Computed values

With r2SCAN meta-GGA, we obtain for Ti4Rh3Ir (space group P4/mmm) a product of resistivity and electron mean free path along the least favourable axis of 8.89 ×10⁻¹⁶ Ω m². Calculations on CuPdSrSb₂ (space group P4/nmm) with r2SCAN meta-GGA yield a product of resistivity and electron mean free path along the least favourable axis of 36.0 ×10⁻¹⁶ Ω m². Calculations on Y5Ni2Al3 (space group Cmcm) with r2SCAN meta-GGA yield a product of resistivity and electron mean free path along the least favourable axis of 37.8 ×10⁻¹⁶ Ω m². Calculations on Sc4Pt5Ag (space group P4/mmm) with r2SCAN meta-GGA yield a product of resistivity and electron mean free path along the least favourable axis of 32.2 ×10⁻¹⁶ Ω m². With r2SCAN meta-GGA, we obtain for IrNi₄La₂Sb₃ (space group P-4m2) a product of resistivity and electron mean free path along the least favourable axis of 77.1 ×10⁻¹⁶ Ω m². With r2SCAN meta-GGA, we obtain for ZnAg₁₄Sb (space group Amm2) a product of resistivity and electron mean free path along the least favourable axis of 21.6 ×10⁻¹⁶ Ω m². Calculations on PtPdW (space group Imm2) with r2SCAN meta-GGA yield a product of resistivity and electron mean free path along the least favourable axis of 23.6 ×10⁻¹⁶ Ω m². With r2SCAN meta-GGA, we obtain for Sn₃PtRu₂Mg₃ (space group P-62m) a product of resistivity and electron mean free path along the least favourable axis of 21.0 ×10⁻¹⁶ Ω m². With r2SCAN meta-GGA, we obtain for HfTi2AlN (space group P4/mmm) a product of resistivity and electron mean free path along the least favourable axis of 34.4 ×10⁻¹⁶ Ω m². With r2SCAN meta-GGA, we obtain for NbRu2Cu (space group P4/mmm) a product of resistivity and electron mean free path along the least favourable axis of 11.9 ×10⁻¹⁶ Ω m² and a transport spin polarization Pt of -19 %. Calculations on Ni₃FeGe (space group C2/c) with r2SCAN meta-GGA yield a product of resistivity and electron mean free path along the least favourable axis of 20.8 ×10⁻¹⁶ Ω m² and a transport spin polarization Pt of 82 %. Calculations on Ca6SiBi2 (space group P-62m) with r2SCAN+rVV10 yield a product of resistivity and electron mean free path along the least favourable axis of 52.1 ×10⁻¹⁶ Ω m² and a transport spin polarization Pt of 100 %. With r2SCAN meta-GGA, we obtain for AgSrP (space group P-6m2) a product of resistivity and electron mean free path along the least favourable axis of 178 ×10⁻¹⁶ Ω m². Calculations on Ir₇La₂ (space group R-3m) with r2SCAN meta-GGA yield a product of resistivity and electron mean free path along the least favourable axis of 22.0 ×10⁻¹⁶ Ω m². With r2SCAN meta-GGA, we obtain for InAg₅ (space group C2/m) a product of resistivity and electron mean free path along the least favourable axis of 10.8 ×10⁻¹⁶ Ω m². With r2SCAN meta-GGA, we obtain for InAuBaGe₂ (space group I4mm) a product of resistivity and electron mean free path along the least favourable axis of 26.2 ×10⁻¹⁶ Ω m². Calculations on Al₃CuRh₄ (space group R-3m) with r2SCAN meta-GGA yield a product of resistivity and electron mean free path along the least favourable axis of 14.5 ×10⁻¹⁶ Ω m². Calculations on AlIr₂Mg (space group P4/mmm) with r2SCAN meta-GGA yield a product of resistivity and electron mean free path along the least favourable axis of 10.4 ×10⁻¹⁶ Ω m². With r2SCAN meta-GGA, we obtain for Sn₂RuMg (space group Cmcm) a product of resistivity and electron mean free path along the least favourable axis of 38.7 ×10⁻¹⁶ Ω m². With r2SCAN meta-GGA, we obtain for MgPd2Al2 (space group P-3m1) a product of resistivity and electron mean free path along the least favourable axis of 10.5 ×10⁻¹⁶ Ω m². Calculations on AuNiZr₄ (space group P4/mcc) with r2SCAN meta-GGA yield a product of resistivity and electron mean free path along the least favourable axis of 25.2 ×10⁻¹⁶ Ω m². Calculations on FeAs2O7 (space group C2) with r2SCAN+U yield a product of resistivity and electron mean free path along the least favourable axis of 88.4 ×10⁻¹⁶ Ω m² and a transport spin polarization Pt of 100 %. With r2SCAN meta-GGA, we obtain for In₂Pt₃Mg (space group P2/m) a product of resistivity and electron mean free path along the least favourable axis of 22.1 ×10⁻¹⁶ Ω m². Calculations on SnPd₄Y₃ (space group Pm) with r2SCAN meta-GGA yield a product of resistivity and electron mean free path along the least favourable axis of 26.4 ×10⁻¹⁶ Ω m². Calculations on Ti4NiPd (space group P4/mmm) with r2SCAN meta-GGA yield a product of resistivity and electron mean free path along the least favourable axis of 18.7 ×10⁻¹⁶ Ω m². Calculations on Bi₄SbS₇ (space group Cm) with r2SCAN+rVV10 yield a product of resistivity and electron mean free path along the least favourable axis of 116 ×10⁻¹⁶ Ω m². Calculations on Al₃Ga₄InSr₂ (space group P-4m2) with r2SCAN meta-GGA yield a product of resistivity and electron mean free path along the least favourable axis of 66.2 ×10⁻¹⁶ Ω m². Calculations on CuRh₅Mg₆ (space group Immm) with r2SCAN meta-GGA yield a product of resistivity and electron mean free path along the least favourable axis of 13.5 ×10⁻¹⁶ Ω m². With r2SCAN meta-GGA, we obtain for Ag₃Ni₂La₂ (space group C2/m) a product of resistivity and electron mean free path along the least favourable axis of 33.3 ×10⁻¹⁶ Ω m². With r2SCAN meta-GGA, we obtain for ZrMg₂Sc₄ (space group Cmmm) a product of resistivity and electron mean free path along the least favourable axis of 58.7 ×10⁻¹⁶ Ω m². With r2SCAN meta-GGA, we obtain for CrVGe (space group Pnma) a product of resistivity and electron mean free path along the least favourable axis of 48.1 ×10⁻¹⁶ Ω m² and a transport spin polarization Pt of -6 %. Calculations on Ga₃Cu₄MgSr₂ (space group P-4m2) with r2SCAN meta-GGA yield a product of resistivity and electron mean free path along the least favourable axis of 22.3 ×10⁻¹⁶ Ω m².